Calculated properties

With mBEEF, we obtain for the point defect V(B)⁰ in MgB₂GeO₆ (R-3, no. 148) (periodic cell with 40 atoms) a net spin magnetisation per cell of 3 Bohr magnetons and a maximum local spin moment of 0.755 Bohr magnetons.
With DD-r2SCANH, we obtain for the point defect Hg(Na) (site 1 of 2) in Na₂LiIrCl₆ (R3, no. 146) (on 1 of 8 sublattice sites) (remark: doubtful) a theoretical largest eigenvalue gap in the neighborhood of the Fermi level of 2.755 eV.
With HSE, we obtain for the (001) CoPt₂ surface (I4₁/amd, no. 141) (slab thickness = 17.2 Å) a theoretical energy band gap of 0.00 eV.
With r²SCAN, we obtain for the (100) TaRh₂ surface (Cmmm, no. 65) (slab thickness = 5.8 Å) a nearest-neighbor distance averaged over all atoms of 2.643 Å, a slab thickness between the outermost nuclei of 3.994 Å and a minimum nearest-neighbour distance of 2.582 Å.